DFT results

Within r2SCAN+rVV10, Sc2Si [Pnma] is found to have a density of 3.22 g/cm3, an energy relative to competing phases of 60 meV per atom, a cohesive energy of the solid of 5.08 eV/atom and a total density of states (TDOS) at EF of 0.46 per eV per atom.
Y2CoC [Immm] was studied in r²SCAN, where its density equals 5.04 g/cm3, its energy relative to competing phases equals 41 meV per atom, its cohesive energy of the solid equals 5.44 eV/atom and its total density of states (TDOS) at EF equals 0.60 per eV per atom.
Within r2SCAN+rVV10, Cu2ZnSiTeS3 [Cm] is found to have a density of 4.71 g/cm3, an energy relative to competing phases of 49 meV per atom and a cohesive energy of the solid of 3.82 eV/atom.
Within r²SCAN, BaAl2Te2Se2 [Cccm] is found to have a density of 4.34 g/cm3, an energy relative to competing phases of 23 meV per atom and a cohesive energy of the solid of 3.97 eV/atom.
Within r²SCAN, ScCo4Ge6 [I-42m] is found to have a density of 7.40 g/cm3, an energy relative to competing phases of 14 meV per atom, a cohesive energy of the solid of 4.44 eV/atom and a total density of states (TDOS) at EF of 0.46 per eV per atom.
Ti6O [P-31c] was studied in r²SCAN, where its density equals 4.73 g/cm3, its energy relative to competing phases equals -12 meV per atom, its cohesive energy of the solid equals 5.31 eV/atom and its total density of states (TDOS) at EF equals 0.53 per eV per atom.
In the lab, LaCoAl4 (Pmma) shows a density of 4.61 g/cm³ (orthorhombic). Within r²SCAN, LaCoAl4 [Pmma] is found to have a density of 4.68 g/cm3, an energy relative to competing phases of -3 meV per atom, a cohesive energy of the solid of 4.34 eV/atom and a total density of states (TDOS) at EF of 0.20 per eV per atom.
Hg2Cd2TeSe3 [C2] was studied in r2SCAN+rVV10, where its density equals 6.83 g/cm3, its energy relative to competing phases equals 35 meV per atom and its cohesive energy of the solid equals 2.28 eV/atom.